Calculated properties

When In2GaAlP4 in R3m (+0.8% biaxial strain in the (0001) plane) is calculated with LDA, the m$_e$* is 0.10 m_0.
We ran PBEsol on PbCdSe$_2$ in #156 and found that its m$_e$* is 0.21 m_0.
When NiPt$_3$O$_8$ in #164 is calculated with r2SCAN, the m$_e$* is 1.93 m_0.
When Mg$_2$CuGaSe$_4$ in #39 is calculated with PBEsol, the m$_e$* is 0.12 m_0.